crystal & symmetry & method & average electron effective mass [m₀] \\
\hline
tetragonal Al$_{2}$S$_{2}$Te & I4$_{1}$md & r2SCAN & 0.52 \\
orthorhombic calcium monoaluminate & Cmcm & r2SCAN & 0.40 \\